Simulation summary

At the transition-state theory on r²SCAN+rVV10 level, the reaction Ru(tmm)(CO)3 → RuC7H6O3* (in which the surface's O-H bond parts; Ru(tmm)(CO)3 = tricarbonyl(trimethylenemethane)ruthenium) on hydroxylated monoclinic HfO2(-111), with 2.3 terminal OH and 2.3 bridging OH per nm² (1.31 nm² cell, gas at 10 Pa) (remark: this method missed its lab check on sticking probabilities; the product can fall back, so it assumes a further step that takes 1 s) shows a log10 of the net rate per site in s⁻¹, ignoring competing reactions (150 °C) of -3.6, a log10 of the net rate per site in s⁻¹, ignoring competing reactions (250 °C) of -5.9, a log10 of the net rate per site in s⁻¹, ignoring competing reactions (350 °C) of -7.4 and a log10 of the net rate per site in s⁻¹, ignoring competing reactions (450 °C) of -8.4.
At the transition-state theory on ωB97M-V//r²SCAN+rVV10 level, the reaction C10H23OSi* + H* → C10H24OSi at a full inhibitor layer of (dimethylamino)dimethyl(octyl)silane (bound by SiMe2(nOct)(NMe2) + H* → SiC10H23* + C2H7N; 2.8 per nm²) on a-SiO₂ (4.1 OH/nm²) (1.45 nm² cell) (remark: r2SCAN+rVV10 missed its lab check on layers' densities and losses; a higher saddle may lie on the way; an unconfirmed saddle; one patch of a glass that a learned potential made; the loss may only thin the layer; the slab has a lower form; with estimated vibrations) shows a log10 of the net rate per site in s⁻¹, ignoring competing reactions (150 °C) of -15.1, a log10 of the net rate per site in s⁻¹, ignoring competing reactions (250 °C) of -8.3, a log10 of the net rate per site in s⁻¹, ignoring competing reactions (350 °C) of -3.7 and a log10 of the net rate per site in s⁻¹, ignoring competing reactions (450 °C) of -0.4.
According to r²SCAN+rVV10, trihydrido(trimethylamine)aluminium adsorbed on a full inhibitor layer of butanethiol (bound by BuSH → C4H9S* + ½ H2; 5.7 per nm²), less one molecule per cell, on clean (0001) surface of ruthenium (1.57 nm² cell) (remark: not checked against measurements) has a molecular adsorption energy (negative if bound) of -0.47 eV.
At the transition-state theory on rev-vdW-DF2//r²SCAN+rVV10 level, (ethylcyclopentadienyl)(pyrrolyl)ruthenium adsorbed on a full inhibitor layer of acetic acid (bound by AcOH → C2H3O2* + ½ H2; 5.6 per nm²), less one molecule per cell, on bare TiN(100) (1.78 nm² cell, gas at 10 Pa) (remark: not checked against measurements; its electronic state is in doubt; with estimated vibrations) shows a log10 of the equilibrium fractional coverage by the intact molecule, ignoring reactions (250 °C) of -2.8.
According to HSE06-D3(BJ)//r²SCAN+rVV10, the reaction F* + HfCl4 → Cl* + HfFCl3 at a full inhibitor layer of aniline (bound by aniline → aniline*; 0.9 per nm²) on amorphous Al2O3 with 7.2 F per nm² (1.11 nm² cell) (remark: not checked against measurements; in the adsorbed product the ligand only bridges to the surface; one patch of a glass that a learned potential made; the slab has a lower form) has a reaction energy (from the separated reactants to the adsorbed products) of -1.45 eV.
At the transition-state theory on r²SCAN+rVV10 level, the reaction HfCl4 → HfCl3* + Cl* at a full inhibitor layer of 1-hexyne (bound by BuCCH → C6H9* + ½ H2; 5.4 per nm²), less one molecule per cell, on clean (110) surface of tungsten (1.48 nm² cell, gas at 10 Pa) (remark: not checked against measurements; from a constrained structure, not a true saddle; the top may be a constrained point on the way into the layer; with estimated vibrations) shows a log10 of the prefactor of the reaction from the adsorbed state in s⁻¹ (250 °C) of 11.6.
According to r²SCAN+rVV10, the reaction C6H5* + H2 → C6H6 + H* at a full inhibitor layer of C6H6 (bound by C6H6 → C6H5* + ½ H2; 2.6 per nm²) on clean (110) surface of molybdenum (1.54 nm² cell) (remark: this method missed its lab check on layers' densities and losses; a lower path may exist) has an activation barrier (from the adsorbed state) of 0.53 eV, a transition-state energy (relative to the separated reactants) of 0.44 eV and a largest barrier from a minimum on the path itself of 1.02 eV.
According to transition-state theory on HSE06-D3(BJ)//r²SCAN+rVV10, tetrakis(dimethylamido)hafnium adsorbed on a full inhibitor layer of octylphosphonic acid (bound by OctPO3H2 + NH2* → PC8H18O3* + NH3; 4.3 per nm²), less one molecule per cell, on amorphous Si3N4 with 4.3 NH2 and 4.3 NH per nm² (1.16 nm² cell) (remark: not checked against measurements; one patch of a glass that a learned potential made; the reference layer relaxed to a lower form; the slab has a lower form; with estimated vibrations) has a log10 of the rate constant of molecular desorption in s⁻¹ (150 °C) of 12.5.
According to transition-state theory on rev-vdW-DF2//r²SCAN+rVV10, the reaction Cl* + MoO2Cl2 → MoO2Cl3* (bound by one of its O in the place of that Cl) on Cu(100) with 0.5 ML Cl in fourfold hollows, c(2×2) (1.01 nm² cell, gas at 10 Pa) (remark: this method missed its lab check on sticking probabilities; a higher saddle may lie on the way; the saddle may be that of another motion; with estimated vibrations) has a log10 of the rate constant of the reaction from the adsorbed state in s⁻¹ (250 °C) of 3.3.
According to r²SCAN+rVV10, bis(ethylcyclopentadienyl)ruthenium adsorbed on a full inhibitor layer of butanethiol (bound by BuSH → C4H9S* + H*; 4.4 per nm²), less one molecule per cell, on clean NiSi(010) (Pnma setting, b the shortest axis) (1.13 nm² cell) (remark: not checked against measurements; a better pose may have been missed; the reference layer relaxed to a lower form; the slab has a lower form) has a molecular adsorption energy (negative if bound) of -0.64 eV.
According to r²SCAN+rVV10, the reaction Ru(tmm)(CO)3 → C7H5O3Ru* + H* (by C-H scission; Ru(tmm)(CO)3 = tricarbonyl(trimethylenemethane)ruthenium) at a full inhibitor layer of (dimethylamino)trimethylsilane (bound by SiMe3(NMe2) → SiC5H14N* + ½ H2; 2.0 per nm²), less one molecule per cell, on bare Rh(111) (0.99 nm² cell) (remark: not checked against measurements; r2SCAN+rVV10's magnetism here may be an artefact) has a transition-state energy (relative to the separated reactants) of -2.91 eV, a shift of the transition-state energy by the inhibitor (inhibited less uninhibited surface, each at its best site) of 0.61 eV and a reaction energy (from the separated reactants to the adsorbed products) of -3.53 eV.